Calculated properties

An ultrathin sheet of CaMgSbI in R-3m, No. 166 (layer count 1) was studied in PBEsol+D3, where its hole conductivity effective mass (directional harmonic mean) equals 0.296 m0.
Within HLE17, BaSrY2O5 in Cm (remark: doubtful) is found to have a hole conductivity effective mass (directional harmonic mean) of 1.719 m0.
Ba3CaSe4 in Cmmm was studied in DFT-PBEsol, where its hole conductivity effective mass (directional harmonic mean) equals 0.430 m0.
Within revTPSS, BeZn2Hg2Te5 in Pm, No. 6 is found to have a hole conductivity effective mass (directional harmonic mean) of 0.139 m0 and a mixing energy relative to BeZn4Te5 and BeHg4Te5 in the R3m structure of 7.216 meV atom⁻¹.
RbCdInI4Br2 in C2 was studied in DFT-PBEsol (remark: doubtful), where its hole conductivity effective mass (directional harmonic mean) equals 1.938 m0.
Within DFT (LDA), Al2Se5 in C2/m, No. 12 is found to have a hole conductivity effective mass (directional harmonic mean) of 0.782 m0.
AlInGe2O7 in Imma, No. 74 was studied in DFT-PBEsol (remark: doubtful), where its hole conductivity effective mass (directional harmonic mean) equals 1.541 m0.
Within r²SCAN+D3(BJ), an ultrathin sheet of CuSe2Cl in P2_1/c, No. 14 (2-layer-thick film) is found to have a hole conductivity effective mass (directional harmonic mean) of 0.997 m0.